DFT results

Task: estimate the MACE-MPA-0 (machine-learned potential) result for vacancy-ordered double perovskite rubidium hexabromoplatinate(IV).
Answer: compression modulus 12 GPa

Task: estimate the r²SCAN result for a sheet of CdF2 (+0.8% uniaxial strain along a shortest lattice vector).
Answer: strain-induced change in total energy 0.135 meV per atom and 2D uniaxial stress σ (positive in tension) 0.330 N/m

Q: What does rev-vdW-DF2 give for Sr2ZrNbO6 (space group P4/mmm, tetragonal) (at 16 GPa)?
A: The DOS near E_F (about ±0.2 eV) is 0.197 states/eV per atom.

Q: What does PBE+D3(BJ) give for V2S3Se (space group P3m1) (remark: doubtful)?
A: The DOS near E_F (about ±0.4 eV) is 0.605 states/eV per atom and the degree of spin polarisation around E_F is -0.48 %.

Task: estimate the r²SCAN result for KIn2CP (space group P4mm, tetragonal).
Answer: cell parameter a 4.305 Å, unit-cell parameter c 6.899 Å, calculated density 4.049 g/cm³ and average nearest-neighbor distance 2.499 Å

Task: estimate the PBEsol result for FePt4Co3 (space group P-4m2).
Answer: DOS near E_F (about ±0.2 eV) 1.108 states/eV per atom, degree of spin polarisation around E_F -47.91 % and largest atomic spin magnetic moment 2.762 μ_B

Q: What does PBE+D3(BJ) give for Sn3S4Se2 (space group P-3m1) (P-3m1 order with 33% unlike pairs)?
A: The calculated density is 5.060 g/cm³, the average nearest-neighbor distance is 2.619 Å, the cell parameter a is 3.721 Å and the unit-cell parameter c is 17.58 Å.

Q: What does GLLB-SC give for ordered Ge1.5Si1.5N4 (space group R3, rhombohedral)?
A: The electron band mass is 0.34 m_0.

Task: estimate the SCAN result for GePb7 (space group P-43m, cubic).
Answer: DOS near E_F (about ±0.2 eV) 0.210 states/eV per atom

Task: estimate the PBEsol result for PbSiGe2 (space group P-4m2).
Answer: mean atomic volume 25.9 Å³ per atom

Task: estimate the MACE-MPA-0 (machine-learned potential) result for Hf3Si3N8 (space group Imm2, orthorhombic) (remark: without LO-TO splitting).
Answer: highest phonon wavenumber at q = 0 (without LO–TO splitting) 868 1/cm

Task: estimate the PBEsol result for TiTaMo2 (space group Imm2, orthorhombic).
Answer: cell parameter a 3.157 Å, lattice parameter b 4.439 Å, unit-cell parameter c 9.091 Å, calculated density 10.97 g/cm³, average nearest-neighbor distance 2.691 Å and smallest first-neighbour distance of molybdenum 2.654 Å

Q: What does HSE06 give for In3B3Sb5As (space group P3m1, trigonal)?
A: The calculated bandgap energy is 0.00 eV.

Q: What does PBE+D3(BJ) give for As2Se3 (space group C2/m) (+2% uniaxial strain along [001], other dimensions held)?
A: The electron band mass is 0.22 m_0.
In experiments on unstrained As2Se3 (phase not stated), the electron mass is 0.36 m_e.

Task: estimate the PBE result for 2H-carborundum (space group P6_3mc, hexagonal) (started as wurtzite).
Answer: formation energy from the elements -0.27 eV/atom
When SiC (β, cubic, F-43m) is measured, the formation enthalpy is -65.3 kJ/mol (298 K).

Task: estimate the vdW-DF-C09 result for RhCuAl4 (space group Cmmm, orthorhombic) (at 10 GPa).
Answer: mean atomic volume 15.4 Å³ per atom

Task: estimate the PBEsol result for Ga2Al5As7 (space group C2, monoclinic) (-3% biaxial strain in the (100) plane).
Answer: electron band mass 0.33 m_0

Task: estimate the r²SCAN result for Ta3W2C5 (space group R-3m) (+3% biaxial strain in the (0001) plane).
Answer: cell parameter a 3.224 Å, unit-cell parameter c 37.52 Å, calculated density 14.31 g/cm³, average nearest-neighbor distance 2.231 Å, smallest first-neighbour distance of tantalum 2.252 Å and d_max from Ta to its first coordination shell 2.259 Å

Task: estimate the RPBE result for Ti4Ir5Ni (space group P4/mmm) (remark: doubtful: it includes the strain energy of another functional's geometry).
Answer: formation energy from the elements -0.68 eV/atom

Task: estimate the PBEsol result for GaMgInO4 (space group R3m, rhombohedral).
Answer: formation energy from the elements -2.07 eV/atom

Task: estimate the PBE result for scandium orthoaluminate (ScAlO3) (space group R3c, rhombohedral) (-0.8% biaxial strain in the (0001) plane).
Answer: calculated E_g^dir 5.002 eV

Task: estimate the revPBE result for TiW (space group Cmmm, orthorhombic) (-1% biaxial strain in the (001) plane).
Answer: minimum optical phonon frequency ω_min at the Γ point (imaginary modes negative) 149.9 1/cm

Task: estimate the PBEsol result for ordered Ta1.5Nb0.5O5 (space group Pm, monoclinic).
Answer: cell parameter a 3.883 Å, lattice parameter b 3.839 Å, unit-cell parameter c 12.99 Å, calculated density 6.826 g/cm³, average nearest-neighbor distance 1.904 Å and β angle of the conventional unit cell 90.09 °

Task: estimate the GW (G0W0 from PBE) result for Na3SbS4 (space group I-43m) (+2% uniaxial strain along [111]).
Answer: calculated E_g^dir 3.384 eV